DFT results

In6Te2Se7 (Cm) was studied in r2SCAN+rVV10, where its average volume per atom equals 28.9 Å³ per atom. Within HSE06+D3, YBeCCl (Pmmn) is found to have an average volume per atom of 14.8 Å³ per atom. Ag₂MgGeS₄ (I4̄) was studied in DFT (r2SCAN), where its average volume per atom equals 22.4 Å³ per atom. Within optB86b-vdW, KNa2Au3P2 (R-3m) is found to have an average volume per atom of 23.2 Å³ per atom.